DFT results

Within r²SCAN, the (10-3) surface of triclinic Ni9O10 (space group P-1, no. 2) is found to have an E_ads of H2O (r2SCAN) of -0.63 eV, an E_ads of NH3 (r2SCAN) of -0.88 eV and a H2O adsorption energy minus NH3 adsorption energy with the r2SCAN meta-GGA functional of 0.259 eV. The (010) surface of Y3Ru (space group Pnma) (slab: large) was studied in r²SCAN, where its E_ads of H2O (r2SCAN) equals -0.95 eV, its E_ads of NH3 (r2SCAN) equals -0.92 eV and its H2O adsorption energy minus NH3 adsorption energy with the r2SCAN meta-GGA functional equals -0.025 eV. The (0001) surface of hexagonal Co5Mn (space group P-62m, no. 189) was studied in r²SCAN, where its E_ads of H2O (r2SCAN) equals -0.63 eV, its E_ads of NH3 (r2SCAN) equals -0.84 eV and its H2O adsorption energy minus NH3 adsorption energy with the r2SCAN meta-GGA functional equals 0.216 eV. Within r²SCAN, the (111) surface of Cu2ScO4 (space group C2/c) is found to have an E_ads of H2O (r2SCAN) of -1.06 eV, an E_ads of NH3 (r2SCAN) of -1.26 eV and a H2O adsorption energy minus NH3 adsorption energy with the r2SCAN meta-GGA functional of 0.197 eV.